First-principles data

PBEsol on HSE06 geometries run on 4H-carborundum in #186, missing Si atom paired with an O dopant on a C site (V_Si–O_C), 4H polytype, charge +1, spin 3/2, on the hexagonal site of C and the quasi-cubic site of Si, about Cs symmetry, nucleus: C with 4 Si at 1.88 to 1.90 Å, 2.9 Å from the atom with the most spin, mean of 4 alike (remark: a state with opposed spins is lower; not HSE06's ground state) finished: isotropic ¹³C hyperfine coupling constant = 5.98 MHz, dipolar part of the ¹³C hyperfine interaction, (A∥ − A_iso)/2 = 1.73 MHz, spin density integrated over the atom's Voronoi cell = 0.051 electrons